Simulation summary

r²SCAN, for one domain at 0 K predicts that chalcopyrite CuGaTe2 has an absolute c-axis piezoelectric strain coefficient d33 of 0.0 pC/N.
Boltzmann equation in the hybrid HSE06 gives double perovskite Ca2O6ScTa a relative coherence contribution to the lattice thermal conductivity at 300 K (BTE, HSE06) of 12.03 %, a κL,max/κL,min at 300 K (HSE06, BTE) of 1.13, a LTC in the most thermally resistive direction at 300 K from the phonon Boltzmann equation at the HSE06 level of 4.54 W/m-K, a mean relative phonon linewidth at 300 K (HSE06) of 2.3 % and an average lattice thermal conductivity at 300 K from the Boltzmann transport equation (HSE06) of 4.89 W/m-K.
r²SCAN, harmonic predicts that Hf6CoSb2 [P-62m] (element: Co) has a r2SCAN frequency of the lowest optical mode at Γ (negative values denote imaginary frequencies) of 86 cm^-1, a largest vibrational wavenumber at the Brillouin-zone centre (r2SCAN, LO shift omitted) of 207 cm^-1, a lowest cell-doubling phonon frequency (r2SCAN, negative if imaginary) of 53 cm^-1, a frequency of the leading phonon instability in r²SCAN (negative, 0 if no mode is unstable) of 0 cm^-1, an ω_max (r2SCAN) of 217 cm^-1 and a mean vibrational frequency from the r²SCAN functional of 129 cm^-1.
DFT (r2SCAN) gives B-type O3Sc2 a clamped-ion dielectric permittivity ε(∞) of 4.63, a min ω_opt(Γ) of 120 cm^-1, a highest zone-centre vibrational frequency including the LO shift of 738 cm^-1, an average frequency ω_avg of the polar lattice vibrations of 228 cm^-1 and a lowest principal static relative permittivity of 21.6. As measured, O3Sc2 (Ia-3) has an electronic permittivity of 3.96 (square of refractive index).
HSEsol predicts that ZrPtGe [Pnma] has a magnetic moment of 0.00 μ_B/atom.
DFT (r2SCAN) gives the (311) facet of cadmium rhodium oxide (Cd6RhO8) [Fm-3m] a surface energy γ of 1.09 J/m^2.
DFT (r2SCAN) gives Ti4Al3 intermetallic [P6/mmm] a shear modulus μ of 102 GPa and an elastic modulus of 241 GPa.
DFT (r2SCAN) predicts that B3O6Sc [C2] has a ΔEf of -2.88 eV atom⁻¹.
DFT (r2SCAN) gives the (20-23) facet of YPd2In intermetallic [P63/mmc] a surface energy γ of 1.29 J/m^2.
hybrid DFT (HSE06) predicts that rhombohedral LiNbO3 [R3c] has a calculated energy band gap of 5.13 eV. Measurements on it find an optical gap of 3.8 eV (single crystal, approximate, absorption edge at 330 nm).
DFT (r2SCAN) gives yttrium cobalt silicide (Y2CoSi2) [C2/m] a ratio of the two largest principal plasma energies (smaller/larger) of 0.99, a solar-weighted absorptance of a planar surface of 52 %, a plasmonic quality factor −ε1/ε2 at 1064 nm of 0.00, a power reflection coefficient at 1064 nm of 53 % and a variation of reflectance R with polarisation at 1064 nm of 13 points.
r²SCAN+rVV10 gives calcium yttrium selenide (CaY3Se4) [Cmmm] a minimum ħω_p over polarizations of 4.66 eV, a ratio of the two largest principal plasma energies (smaller/larger) of 0.88, a solar-weighted absorptance of a planar surface of 38 %, a daylight transmittance at a film thickness of 10 nm of 84 %, a plasmonic quality factor −ε1/ε2 at 633 nm of 1.69 and a power reflection coefficient at 633 nm of 64 %.